Ta2CrMn2Fe (C2/m) by vdW-DF-cx → total magnetic moment per atom 0.49 μ_B/atom
L21 TiCo2Al, (001) plane strained biaxially by +3.6%, remaining dimensions unchanged by BLYP → total magnetic moment per atom 0.25 μ_B/atom [lab value: unstrained TiCo2Al (L2_1, Fm-3m): saturation moment per atom 0.175 μB]
antiperovskite Mn3PtN by AM05 (remark: not the ground state) → total magnetic moment per atom 1.94 μ_B/atom
triclinic CuWO4 by AM05 (remark: not the ground state; doubtful: the run may have ended in a false, metastable or unconverged electronic or spin state) → total magnetic moment per atom 0.00 μ_B/atom